Calculated properties

Hf2S (space group P-3m1) by r2SCAN meta-GGA -> DOS(E_F) 0.24 per eV per atom
CaLaAl4 (space group F-43m) by r2SCAN meta-GGA -> stiffness coefficient c11 122 GPa, stiffness coefficient c12 36.0 GPa, stiffness coefficient c44 40.5 GPa
Pd2MoO6 (space group P4_2/mnm) by r2SCAN meta-GGA -> stiffness coefficient c11 217 GPa, stiffness coefficient c12 171 GPa, stiffness coefficient c13 176 GPa, stiffness coefficient c33 411 GPa, stiffness coefficient c44 76.6 GPa, stiffness coefficient c66 168 GPa
CaLa6Mg (space group C2/m) by r2SCAN meta-GGA -> shortest La–La distance 3.57 Å, minimum La–Mg interatomic distance 3.62 Å, minimum Ca–La interatomic distance 3.75 Å